Computed values

## TiFe5Al4 intermetallic (P4/mmm, No. 123)
r2SCAN results
states at the Fermi level per eV per atom of its element (Ti 3d): 0.13
states at the Fermi level per eV per atom of its element (Fe 3d): 0.77
states at the Fermi level per eV per atom of its element (Al 3p): 0.12

## YPdGe2 (yttrium palladium germanide) (R-3m, No. 166)
r2SCAN results
permittivity at 633 nm (ε1): 4.0
permittivity at 633 nm (ε2): 19

## full-Heusler Ru2SiTi
r2SCAN results
mean electron effective mass: 0.46 m_e

## La3Co2Si3 (P21/m)
r2SCAN results
formation energy: -0.58 eV/atom